## BeCdSe₂(100) surface (space group Pmn2₁), 9.7 Å film
HSE06 results
theoretical band gap: 2.98 eV

## AlNi₄Pd₃ (space group Fmmm)
GAM results
theoretical band gap: 0.00 eV

## CuAl2AsSe2 (space group F222)
DSH results
theoretical band gap: 2.19 eV

## IrLaO₄(001) surface (space group P2₁/c), 3.7 Å film
r²SCAN results
theoretical band gap: 0.96 eV

## MgZrRh (space group P4/nmm), (100) surface, 13.0 Å film
HSE12s results
theoretical band gap: 0.00 eV

## In3Al2P2As3 (space group Imm2), (100) surface, 4.1 Å film
HISS results
theoretical band gap: 2.59 eV

## Ca₂O₃Sc(001) surface (space group Immm), 9.9 Å film
HSE03 results
theoretical band gap: 0.00 eV

## PdV₂(100) surface (space group P4/nmm), 7.4 Å film
r2SCAN+D3(BJ) results
remark: doubtful
theoretical band gap: 0.00 eV